Calculated properties

Sn4Sr5O13 [Cmc2_1] / r²SCAN+rVV10 with PBEsol's Born charges and ε∞ (remark: not checked against measurements) / static relative permittivity (at 0 K): 15.8